Formula, Symmetry, System, Functional, DOS near EF (about ±0.2 eV) [states/eV per atom], Average vF [10⁵ m/s]
cubic scandium monoselenide (ScSe), Fm-3m, lattice parameters set to ScS values, GGA-PBEsol, 0.504, 7.523